Calculated properties

With at 0 K, the Pockels tensor, we obtain for Cs2BrClF2 [No. 123] a max. clamped EO coefficient r_ij of 0.00 pm/V, a clamped n³r/ε in the optimal direction (ε parallel to the applied field) of 0.00 pm/V and a maximum clamped electro-optic figure of merit n³r of 0.00 pm/V. With at 0 K, r2SCAN, we obtain for Na2SiO3 [No. 36] a max. clamped EO coefficient r_ij of 0.40 pm/V, a clamped Pockels figure of merit n³r maximised over direction of 1.4 pm/V and a maximum clamped EO figure of merit n³r/ε_r (ε_r in the field direction) of 0.23 pm/V. With at 0 K, r2SCAN, we obtain for Cs2Nb3TcO12 [No. 160] a max. clamped EO coefficient r_ij of 40.95 pm/V, a maximum clamped electro-optic figure of merit n³r of 457.1 pm/V and a maximum clamped EO figure of merit n³r/ε_r (ε_r in the field direction) of 10.18 pm/V. Calculations on LiCdVO4 [No. 82] with at 0 K, r2SCAN yield a max. clamped EO coefficient r_ij of 2.34 pm/V, a maximum clamped electro-optic figure of merit n³r of 15.1 pm/V and a clamped n³r/ε in the optimal direction (ε parallel to the applied field) of 2.28 pm/V. With at 0 K, r2SCAN, we obtain for NaAgNb2O6 [No. 146] a max. clamped EO coefficient r_ij of 37.85 pm/V, a maximum clamped electro-optic figure of merit n³r of 462.8 pm/V and a clamped n³r/ε in the optimal direction (ε parallel to the applied field) of 12.16 pm/V. With at 0 K, r2SCAN, we obtain for Rb2TlPb3F9 [No. 157] a max. clamped EO coefficient r_ij of 7.23 pm/V, a clamped Pockels figure of merit n³r maximised over direction of 35.7 pm/V and a maximum clamped EO figure of merit n³r/ε_r (ε_r in the field direction) of 1.27 pm/V. Calculations on Cd(NO3)Br [No. 4] with at 0 K, r2SCAN+rVV10 yield a max. clamped EO coefficient r_ij of 5.79 pm/V, a maximum clamped electro-optic figure of merit n³r of 37.7 pm/V and a clamped n³r/ε in the optimal direction (ε parallel to the applied field) of 3.86 pm/V. Calculations on Cs2TeSeS [No. 8] with at 0 K, r2SCAN+rVV10 yield a max. clamped EO coefficient r_ij of 41.59 pm/V, a maximum clamped electro-optic figure of merit n³r of 680.8 pm/V and a clamped n³r/ε in the optimal direction (ε parallel to the applied field) of 48.26 pm/V.